formula & space group & experiment & theory & formation energy [eV/atom] \\
\hline
Sc$_4$P$_3$Se & Cmmm, No. 65 & - & r2SCAN meta-GGA & -1.79 \\
Na$_2$BaSiS$_4$ & I-42m, No. 121 & - & r2SCAN meta-GGA & -1.53 \\
YAu$_2$Si$_2$ & I4/mmm, No. 139 & - & r2SCAN meta-GGA & -0.60 \\
Sr$_2$Bi$_2$Se$_5$ & P-3m1, No. 164 & - & vdW-DF-cx & -1.13 \\
Na$_8$Au$_3$ & R-3m, No. 166 & - & r2SCAN+rVV10 & -0.14 \\
Na$_5$Ca$_2$ & R-3m, No. 166 & - & GGA-PBEsol & 0.02 \\
CsSrSiO3(OH) & P21 & - & r2SCANh & -2.56 \\
HgCd4Te5 & I-4 & - & r2SCAN meta-GGA & -0.50 \\
Mg$_2$SnSiN$_4$ & I-42m, No. 121 & - & r2SCAN meta-GGA & -0.86 \\
Ag2AsSe3 & P21/c & - & r2SCAN+rVV10 & -0.06 \\
Ba$_5$Sb$_2$O$_2$ & P4/mmm, No. 123 & - & r2SCAN meta-GGA & -1.97 \\
eta-Mn$_3$N$_2$ & - & formation enthalpy -191.6 kJ/mol (η, 298 K) & r2SCAN meta-GGA & -0.58 \\
SbCl2F & P21/c & - & r2SCAN meta-GGA & -1.51 \\
CaHf$_3$N$_4$ & P6$_3$/mmc, No. 194 & - & r2SCAN meta-GGA & -1.88 \\
rutile CrO2 & P42/mnm & formation enthalpy -582.8 kJ/mol (298 K) & r2SCAN+U & -2.08 \\
Ca4CdTl3 & I4/mmm & - & r2SCAN meta-GGA & -0.50 \\
Mg$_2$MnPd$_6$ & Pnma, No. 62 & - & r2SCAN meta-GGA & -0.54 \\
Mn$_2$Ru$_4$GaGe & R-3m, No. 166 & - & r2SCAN meta-GGA & -0.36 \\
TmTaB4 & Pbam & - & r2SCAN meta-GGA & -0.72 \\
InGaSeS & P-3m1, No. 164 & - & r2SCAN+rVV10 & -0.67 \\
La$_2$O$_2$Te & I4/mmm, No. 139 & - & r2SCAN meta-GGA & -3.31 \\
NaErTi$_2$O$_6$ & Pmc2$_1$, No. 26 & - & r2SCAN+rVV10 & -3.43 \\
T′-La$_2$CuO$_4$ & I4/mmm, No. 139 & - & r2SCAN meta-GGA & -2.84 \\
CaAgAs & Pnma, No. 62 & - & r2SCAN meta-GGA & -0.87 \\
PbMg$_2$GeN$_4$ & Pmn2$_1$, No. 31 & - & r2SCAN meta-GGA & -0.37 \\
Y$_3$Te$_4$ & Pbam, No. 55 & - & r2SCAN meta-GGA & -1.66 \\
LiMnHfSe$_4$ & Imma, No. 74 & - & r2SCAN meta-GGA & -1.23 \\
YHg$_3$ & P6$_3$/mmc, No. 194 & - & r2SCAN meta-GGA & -0.42 \\
Sr(SH)Br & P6$_3$mc, No. 186 & - & r2SCAN+rVV10 & -1.54 \\
Ti$_2$Nb$_2$C$_3$ & C2/m, No. 12 & - & r2SCAN meta-GGA & -0.81 \\
Ba$_5$NbN$_5$ & Pbcm, No. 57 & - & r2SCAN meta-GGA & -0.99 \\
NaCu$_3$F$_7$ & C2/c, No. 15 & - & r2SCAN+U & -2.09 \\